Simulation summary

Crystal & Space group & System & Method & Remark & Result & experimental value \\
\hline
MgCd7O8 & P3m1 & Li on Cd's site, site 1b at 1/3 2/3 0.49 & HSE & further charges may be stable & charge-state transition level (+/-) referenced to the VBM 0.40 eV; charge-state transition level (+/-) under the CBM 1.05 eV & - \\
C & Fd-3m & interstitial Fe & HSE & further charges may be stable & charge-state transition level (2+/+) referenced to the VBM 0.07 eV; charge-state transition level (2+/+) under the CBM 5.23 eV; charge-state transition level (+/0) referenced to the VBM 1.54 eV; charge-state transition level (+/0) under the CBM 3.76 eV; charge-state transition level (0/-) referenced to the VBM 3.60 eV; charge-state transition level (0/-) under the CBM 1.70 eV & - \\
BS & R-3m & - & r²SCAN+rVV10 & - & energy of exfoliation 18.2 meV/Å^2; exfoliation energy per atom 37 meV atom⁻¹; monolayer ionization energy 6.13 eV; E_vac − E_CBM (monolayer) 2.88 eV & - \\
zincblende indium monophosphide & F-43m & In-site Fe (Fe_In) & DD-RSH-CAM & - & charge-state transition level (0/-) referenced to the VBM 0.54 eV; charge-state transition level (0/-) under the CBM 0.92 eV & InP (F-43m): defect level above the valence band = 0.7 eV (for Fe, deep acceptor), defect level below the conduction band = 0.65 eV (for Fe, deep acceptor, substitutional Fe) \\
orthorhombic ScCoGe & Pnma & (101) slab, top layer ScGe, then Sc & r²SCAN & - & Δz of surface Sc (positive away from the slab center) -0.10 Å; Δz of surface Ge (positive away from the slab center) -0.03 Å & - \\
β-zinc diphosphide & - & (100) slab, top layer Zn, then P, from the bulk band edges & r²SCAN & - & electron affinity (EA) 3.5 eV & - \\
rhombohedral K2Sn(NH2)6 & R-3 & K monovacancy (V_K) & r²SCAN with HSE06 band edges & further charges may be stable & zero-phonon line (ZPL) for electron capture at q = 0 2.07 eV; relaxation energy for electron capture in charge state 0 1.38 eV; average phonon energy ⟨ħω⟩ for electron trapping at a defect of charge 0 54 meV; lower limit on the Huang–Rhys factor for electron capture by a center of charge 0 25.7; configuration-coordinate crossing-point barrier for electron capture by the 0 charge state 0.09 eV & - \\
monoclinic Ba2Sc2(B2O5)(BO3)2 & C2/c & (101) slab, top layer a half layer of ScO2, then BO, from the bulk band edges & r²SCAN & - & ionisation energy 6.1 eV & - \\
orthorhombic CeZn3 & Pnma & (101) slab, top layer Zn, then Ce & r²SCAN & - & magnetization integrated within the sphere around each topmost Ce atom 1.09 Bohr magnetons & - \\
D019 Mn3Ge & - & Zr as a dilute alloying solute & r²SCAN & it replaces Mn; with a chemical potential of -0.05 eV for the replaced atom & heat of solution ΔH_sol from the pure element -0.05 eV & - \\
KBr & - & Br migration by the vacancy mechanism, rock-salt, charge +1 & HSE & - & energy barrier of the shortest elementary jump (4.67 Å) 0.65 eV & - \\
tetragonal SrAu4Cd2 & I4/mmm & (211) slab, top layer Au, then Cd & r²SCAN & - & vacuum work function 3.9 eV & - \\